Computed values

the surface reaction MoO2Cl2* + H* ⟶ MoO2Cl* + HCl* on the Mo(110) slab was studied in rev-vdW-DF2 (remark: this method puts whole depositions too far uphill), where its ΔrE for separately adsorbed species equals 2.11 eV. rutile-structured TiO2 with Ti-site Ge substitution (1 in 16 f.u.) (stress-free, space group Fmmm, the ideal rutile cell's axes a ≤ b, single domain at 0 K and fixed strain) was studied in r2SCAN+rVV10 with PBEsol's Born charges and ε∞ (remark: this method missed its lab check; undoped rutile TiO2 comes out much too soft), where its dielectric constant along c between fields of ±1 MV/cm equals 220, its ΔPc at 1 MV/cm equals 19.36 μC cm⁻² and its dielectric energy density at an applied field of 1 MV/cm in the c direction equals 8.64 J/cm³. the reaction TiCl4* + AlCl3* → AlCl4* + TiCl3* on Al-terminated γ-TiAl(110) was studied in harmonic transition-state theory on RPBE//rev-vdW-DF2 (remark: close to its periodic image, so may depend on the cell's size), where its log10 of the forward rate constant in s⁻¹ at 200 °C, per site at unit coverages equals 0.1, its log10 of the forward rate constant in s⁻¹ at 300 °C, per site at unit coverages equals 2.3 and its log10 of the forward rate constant in s⁻¹ at 400 °C, per site at unit coverages equals 3.8. the reaction Ru(dmbd)(CO)3* → Ru(CO)3* + dmbd* on Ru(0001) precovered with 7.5 O per nm² (1.59 nm² cell, dmbd: 2,3-dimethylbutadiene) was studied in harmonic transition-state theory on r2SCAN+rVV10//rev-vdW-DF2 (remark: the same calculation in rev-vdW-DF2 missed its lab check on clean surfaces' barriers; a lower path may have been missed; only an estimate, as no saddle converged; may be too fast, as any rise to the separated fragments isn't counted), where its log10(reaction probability per collision from the gas) at 300 °C, site blocking by the layer ignored equals 0.0. An O atom (neighbours Zn at 1.86 Å (which has 2 O), Zn at 2.00 Å (4 O), Zn at 2.01 Å (4 O), Zn at 2.04 Å (4 O); 2.8 Å from the defect) at an O vacancy (charge +1; the missing O was bonded to 1 Ga and 2 Zn; nearest metals Zn at 1.8 Å, Ga at 1.8 Å, Zn at 2.3 Å, Zn at 2.6 Å and Zn at 3.2 Å) in InGaZnO4 (amorphous) was studied in r²SCAN (remark: a learned potential made the glass; it may ionize in a larger cell; this form is never the stable one in HSE06), where its s-projected atomic spin population (PAW sphere) equals 0.005 electrons and its spin-up minus spin-down p occupancy of the atom's PAW sphere equals 0.069 electrons. a free-standing (100) film of 6 cation layers cut from antipolar orthorhombic (Pbca) Hf0.5Zr0.5O2 (indexed on a 10.0 × 5.2 × 5.1 Å cell, Hf and Zr in alternate planes, bare) was studied in r2SCAN+rVV10 (remark: not checked against measurements), where its surface energy per unit area (mean of both faces) equals 2.23 J/m2, its ΔE vs. bulk monoclinic (P21/c) equals 638.0 meV per cation, its bulk energy difference ΔE, parent phase minus monoclinic (P21/c) phase equals 21.6 meV per cation and its magnitude of the vacuum-level offset between the two faces equals 0.00 eV. Within PBEsol, the band of the bend of GeH bonded to three Ge (2 modes per cell) at the reacting site before the step GeH3(g) + H* → GeH4(g) (at a surface Ge atom) on Ge(111) with a chemisorbed hydrogen overlayer (1.2 nm² cell) (remark: not checked against measurements) is found to have an IR intensity per cell with the field normal to the surface of 0.0 km/mol. 1T-TiS2 monolayer, free-standing, with adjacent upper-face and lower-face S vacancies at minimum separation and one Ti atom (where it lands, in a periodic sheet of 46 atoms) was studied in r2SCAN+rVV10, where its work function on the adatom side of the sheet equals 4.99 eV. the isolated neutral As–Ta diatomic system (lowest electronic state found, relative to the separate atoms) was studied in scalar-relativistic MP2 (remark: not checked against measurements; lacks spin-orbit coupling, which matters here), where its interaction potential at an internuclear distance of 1.6 Å equals 9.470 eV, its interaction potential at an internuclear distance of 1.8 Å equals 0.241 eV, its interaction potential at an internuclear distance of 2 Å equals -3.342 eV and its interaction potential at an internuclear distance of 2.2 Å equals -3.816 eV. An In atom (bonded to 6 O; 3.62 Å from the defect) at interstitial H (charge +1; as a hydroxyl; nearest metals In at 2.6 Å, In at 2.8 Å, In at 2.8 Å, In at 3.0 Å and Ga at 3.1 Å) in amorphous indium gallium zinc oxide with an atomic ratio of In:Ga:Zn = 2:1:1 was studied in r²SCAN (remark: such values missed their lab check, which had only other elements; a learned potential made the glass), where its C_Q (e²qQ/h) of ¹¹⁵In equals 88 MHz and its asymmetry ηQ of the quadrupole coupling tensor equals 0.56. Within ωB97M-V//ωB97X-D3(BJ), gaseous GeCl2(NMe3) (name: dichloro(trimethylamine)germanium) (remark: not checked against measurements) is found to have an IP_vert of 8.84 eV, an adiabatic ionization energy (AIE) of 8.22 eV, an EA_ad (anion is a loosely bound fragment complex) of 0.49 eV and a VDE of the anionic complex of weakly interacting fragments of 1.79 eV. Within harmonic transition-state theory on r2SCAN+rVV10//rev-vdW-DF2, the surface reaction CH2C(O)O* + O* ⟶ CHC(O)O* + OH* on the Rh(111) slab (remark: the same calculation in rev-vdW-DF2 missed its lab check on barriers; the slab's lower magnetic state isn't used) is found to have a log10 of the forward rate constant in s⁻¹ at 200 °C, per site at unit coverages of -4.8, a log10 of the forward rate constant in s⁻¹ at 300 °C, per site at unit coverages of -1.6, a log10 of the forward rate constant in s⁻¹ at 400 °C, per site at unit coverages of 0.6 and a log10 of the reverse reaction rate per site in s⁻¹ at unit coverages and 300 °C of 2.5. Within transition-state theory on rev-vdW-DF2//r2SCAN+rVV10 (no better than guessing on published processes), the initial uptake of tetrakis(dimethylamido)hafnium after the inhibitor butanethiol (100 Pa; a layer with a one-molecule gap in each cell wherever it stays) on clean C54-TiSi2(001) relative to a-HfO2 with a surface coverage of 6.7 OH nm⁻² (precursor at 10 Pa) (remark: this method missed its lab check on sticking probabilities; first steps on ideal surfaces, not a film's selectivity; one patch of a glass that a learned potential made; the limits are for a further step that takes 1 s or no time; the slab has a lower form; this approach missed its lab check on selectivity; uptake on HfO2 is rough; uptake on TiSi2(001) is rough) is found to have a lower bound on log10 of the TiSi2(001):HfO2 uptake-rate ratio at 150 °C of -31.1, a lower bound on log10 of the TiSi2(001):HfO2 uptake-rate ratio at 250 °C of -27.3, an upper limit of log10 of the uptake rate on TiSi2(001) over that on HfO2 at 150 °C of -30.1 and an upper limit of log10 of the uptake rate on TiSi2(001) over that on HfO2 at 250 °C of -24.6. Within r2SCAN+rVV10, polar orthorhombic (Pca21) HfO2 with uncompensated vacancies on 4.69% of the O sites (stress-free, Hf32O61 cell, uniform polarization reversal with oxygen crossing the cation planes, through Pbcm) is found to have a saddle-point volume per cation site of 31.71 Å³ and a calculated bandgap energy (at the transition state) of 1.69 eV. a parallel bilayer of BN in Ab Bc stacking (sites lettered from the bottom, anions in capitals) was studied in HSE06 on r2SCAN+rVV10 geometries (remark: not checked against measurements; the conduction edge is a shallow state that may depend on the vacuum's width), where its calculated bandgap energy equals 5.75 eV. Within PBE0-D3(BJ)/SMD//B3LYP-D4, HF-induced Hf–O bond scission in Hf(OH)3-OSi(OH)3 (a cluster representing hafnium silicate) in water (3 further explicit waters, etchant at 1 mol/L, an alternative to the lowest path found, a path on which the metal first binds the new group) (remark: this method missed its lab check; the metal has fewer neighbors than in many solids, so may react far more easily than its film; the metal may hold too few waters; ωB97M-V's barriers on metals are below measured ones; forms with a further bridge, which can be much lower, were left out) is found to have a ΔG‡ at 25 °C (maximum rise in G from the reactants or any prior minimum) of 56.7 kJ/mol.